Computed values

CsCl-type IrGa in Pm-3m, cubic, (110) surface plane, t_film = 4.3 Å by PET-OMat-S (machine-learned potential) -> surface energy γ 1.41 J/m^2
LaYNb2O8 in C2, monoclinic, neutral Y-on-Nb antisite defect (Y(Nb)) (site 1 of 2), pure-element reservoirs, 24-atom supercell by PBEsol -> formation energy E_f 3.58 eV
NaLi3Cl4 in Pm-3m, cubic by PBEsol -> mass per unit volume 2.145 g/cm3, mean nearest-neighbour distance 2.619 Å, a 5.238 Å, mean separation ⟨d⟩ between lithium and its 6 closest neighbors 2.619 Å, mean separation ⟨d⟩ between sodium and its 6 closest neighbors 2.619 Å
HfZrSn2S8 in C222, orthorhombic by r²SCAN -> ΔEf -0.98 eV atom⁻¹